Simulation summary

When orthorhombic ordered PbSe₀.₂₅Te₀.₅S₀.₂₅ in Cmmm is calculated with PBEsol (remark: doubtful: the cell and its end members may not have kept one structure), the E_mix (ref. Pb₄SeTe₃ and Pb₄SeS₃, both Cmmm) is 49.93 meV per atom.